Simulation summary

## gas-phase oxidative addition of SiH2Cl2 to Co(CO)2(NO) to form CoH(SiHCl2)(CO)2(NO)
ωB97X-D3(BJ) results
remark: spin-contaminated
transition-state entropy at 298 K and 1 bar (relative to the separated reactants, singlet path): -184.2 J/(mol K)
zero-point contribution to the transition-state enthalpy (relative to the separated reactants, singlet path): 5.3 kJ/mol